Calculated properties

| Formula | Space group | Case | Functional | Result |
|---|---|---|---|---|
| ZrNb2O5 | #2 | - | r2SCAN meta-GGA | V/N 12.8 Å3/atom |
| SrLa3Ni2O8 | #38 | - | r2SCAN+U | modulus of elasticity in shear 81 GPa; Young's modulus of elasticity 206 GPa |
| VPd2Au | #139 | - | DFT-LDA | D_calc 13.39 g/cm^3; formation energy ΔE_cp relative to the most competing phases 7 meV atom⁻¹; density of states at the Fermi level 0.72 per eV per atom |
| Hf3V8Cr | P3m1 | - | r2SCAN meta-GGA | V/N 16.1 Å3/atom |
| Al3CrO6 | R-3 | - | the RPA on the spins' coupling (on r2SCAN+U's orbitals) | FM stabilisation energy in the random-phase approximation (RPA) -89 meV per magnetic atom |
| perovskite YTiO3 | Pnma | - | r2SCAN+U | formation energy from the elements -3.60 eV per atom |
| LiNbMnAl | F-43m | - | r2SCAN meta-GGA | maximum on-site magnetic moment 3.02 Bohr magnetons; magnetic polarization J 0.40 T; magnitude of the spin polarisation P at the Fermi energy 100 %; energy change from FM to the most stable non-FM ordering 195 meV per magnetic atom |
| SrNbVO6 | Pnc2 | - | r2SCAN meta-GGA | D_calc 4.25 g/cm^3; formation energy ΔE_cp relative to the most competing phases 7 meV atom⁻¹; crystal binding energy relative to isolated atoms 6.30 eV per atom |
| Fe2Nb4O13 | #12 | - | r2SCAN meta-GGA | D_calc 4.58 g/cm^3; crystal binding energy relative to isolated atoms 6.36 eV per atom |
| Ba8Mn3Os4WO24 | #166 | - | r2SCAN+U | modulus of elasticity in shear 57 GPa; Young's modulus of elasticity 148 GPa |
| Ag3SbO3 | #162 | - | r2SCAN+rVV10 | D_calc 7.79 g/cm^3; formation energy ΔE_cp relative to the most competing phases 19 meV atom⁻¹; crystal binding energy relative to isolated atoms 3.81 eV per atom; density of states at the Fermi level 0.08 per eV per atom |
| AgBI4 | #82 | - | r2SCANh | V/N 37.3 Å3/atom |
| CuSi3 | #63 | - | r2SCAN meta-GGA | D_calc 3.53 g/cm^3; formation energy ΔE_cp relative to the most competing phases 43 meV atom⁻¹; crystal binding energy relative to isolated atoms 4.46 eV per atom; density of states at the Fermi level 0.11 per eV per atom |
| Ba4Mn2As2Te3 | #139 | - | HSE06 hybrid DFT | calculated band gap 1.34 eV |
| LiThHfN3 | #62 | spin-paired calculation | r2SCAN meta-GGA | D_calc 10.39 g/cm^3; crystal binding energy relative to isolated atoms 6.31 eV per atom |
| Mn2NbAl | #225 | (2 1 0) surface | r2SCAN meta-GGA | E_surf 2.00 J/m^2 |
| Rb3S2F | #176 | - | r2SCAN+rVV10 | V/N 28.8 Å3/atom |
| Ba2GaSe3 | P-1 | - | r2SCAN meta-GGA | D_calc 4.47 g/cm^3; formation energy ΔE_cp relative to the most competing phases 41 meV atom⁻¹; crystal binding energy relative to isolated atoms 4.20 eV per atom |
| BaSrRe2O6 | Fm-3m | - | HSE06 hybrid DFT | calculated E_g (direct) 2.83 eV; D_calc 8.97 g/cm^3; formation energy ΔE_cp relative to the most competing phases 41 meV atom⁻¹ |
| NaCuNi3O8 | #11 | - | r2SCAN+U | calculated E_g (direct) 0.80 eV |
| NaCu2Se2 | #38 | - | r2SCAN+rVV10 | calculated band gap 0.00 eV |
| Ba2ScCrN4 | P-1 | - | r2SCAN meta-GGA | calculated E_g (direct) 0.26 eV |
| Sc(AsF6)F2 | P21 | - | r2SCAN+rVV10 | calculated E_g (direct) 6.19 eV |
| FrBiPo2 | R-3m | - | r2SCAN+rVV10 | modulus of elasticity in shear 13 GPa; Young's modulus of elasticity 34 GPa |